Calculations on the band of the O-H stretch of hydrogen-bonded OH bonded to Si (the lower in wavenumber of 2 such; one mode per cell) at the reacting site before the step O-H* + SiMe2(NMe2)2 → O-SiMe(NMe2)2* + CH4 on amorphous SiO$_2$ surface carrying 4.1 × 10¹⁴ OH/cm² (lateral cell size 1.5 nm²) with r²SCAN+rVV10 (remark: one small patch, and a learned potential made the glass) yield a mean length of the stretching bonds of 0.978 Å, a Cartesian force constant between the bond's two atoms (along the bond) of 41.0 eV/Å² and a hydrogen-bond length from H to O of 1.68 Å.

With r²SCAN+rVV10, we obtain for the band of the Al-O stretch of OH bonded to two Al (mixed with the motion of the slab's own bonds; one mode per cell) at the reacting site after the step O-H* + SiCl4 → O-SiCl3* + HCl on hydroxylated α-Al$_2$O$_3$(0001) surface with 15.3 bridging OH groups per nm² (lateral cell size 1.4 nm²) (remark: the product may have lower forms) a mean length of the stretching bonds of 1.806 Å and a Cartesian force constant between the bond's two atoms (along the bond) of 11.5 eV/Å².

Calculations on the band of the Si-N stretch of NH2 bonded to Si (mixed with the motion of the slab's own bonds; bend of NH bonded to two Si; one mode per cell) at the reacting site after the step N-HfCl3* + NH3 → N-HfCl2(NH2)* + HCl (earlier: HfCl4 binds at N-H and loses Cl as HCl) on β-Si$_3$N$_4$(0001) (NH$_2$: 6.0 nm⁻², NH: 6.0 nm⁻²) (lateral cell size 1.5 nm²) with PBEsol (remark: the product may have lower forms) yield a mean length of the stretching bonds of 1.745 Å.

Calculations on the band of the Si-H stretch of SiH3 bonded to Si (2 modes per cell) at the reacting site after the step Si2H6(g) → Si2H5* + H* (at two bonded surface atoms (bare Si and bare Si)) on Si(110) slab with H atoms on the remaining surface sites (lateral cell size 1.3 nm²) with rev-vdW-DF2 (remark: the product may have lower forms) yield a mean length of the stretching bonds of 1.497 Å.

Calculations on the band of the Ga-O stretch of OH bonded to Ga (mixed with the bend of OH bonded to two Zn; the lower in wavenumber of 2 such; one mode per cell) on amorphous InGaZnO$_4$ surface carrying 6.9 × 10¹⁴ OH/cm² (lateral cell size 1.2 nm²) with r²SCAN+rVV10 (remark: one small patch, and a learned potential made the glass) yield a mean length of the stretching bonds of 1.824 Å, a Cartesian force constant between the bond's two atoms (along the bond) of 16.5 eV/Å² and a share of the named motion in the band of 49 %.

With rev-vdW-DF2, we obtain for the band of the Si-H stretch of SiH bonded to two Cl and Si (one mode per cell) at the reacting site after the step SiH2Cl2(g) → SiHCl2* + H* (at the two atoms of one dimer (bare Si and bare Si)) on clean Si0.5Ge0.5(001)-2×1 (lateral cell size 2.5 nm²) (remark: the product may have lower forms) a mean length of the stretching bonds of 1.494 Å.

With r²SCAN+rVV10, we obtain for the band of the N-H stretch of weakly hydrogen-bonded NH2 bonded to Al and N (one mode per cell) at the reacting site after the step N2H4(g) → N2H3* + H* (at two bonded surface atoms (bare Al and bare N)) on clean AlN(10-10) (lateral cell size 1.2 nm²) (remark: the product may have lower forms) a mean length of the stretching bonds of 1.033 Å, a Cartesian force constant between the bond's two atoms (along the bond) of 34.8 eV/Å² and a hydrogen-bond length from H to N of 2.27 Å.

Calculations on the band of the Ge-O stretch of OH bonded to Ge (4 modes per cell) on Ge(100)-(2×1) with coadsorbed OH and H (one pair per dimer, all OH along one edge of the dimer row) (lateral cell size 1.3 nm²) with rev-vdW-DF2 yield a mean length of the stretching bonds of 1.823 Å.